Calculated properties

Task: estimate the HSE06 ΔSCF on r²SCAN+rVV10 geometries result for a Hf atom (in C6H18HfN3; bonded to 3 N, and to 2 O of the surface) of the adsorbed product of the step O-H* + HfCp(NMe2)3 → O-Hf(NMe2)3* + CpH on α-cristobalite SiO₂(101) surface with 4.9 single silanol groups per nm² (coverage 0.61 per nm²) (remark: its lab check passed, but had no case like this; its calibration, in a metal, may not carry over; the product may have lower forms; less sure for a transition metal in a compound).
Answer: Hf 4f7/2 binding energy (referenced to the vacuum level of the adsorbate-free surface, calibrated to one measured line) 21.04 eV